Computed values

monoclinic HfO2 [P21/c], S on O's site next to a vacancy of Hf, charge -1, spin 1/2, on the O site with 3 Hf at a mean 2.08 Å, about C1 symmetry, nucleus: Hf with 7 O at 1.98 to 2.24 Å, 3.82 Å from the atom with the most spin by HSE06 (remark: this charge is never the stable one; the isotropic part lacks core polarization) => isotropic hyperfine coupling constant of ¹⁷⁷Hf -1.93 MHz, axial part (A∥ − A_iso)/2 of the ¹⁷⁷Hf hyperfine tensor 0.77 MHz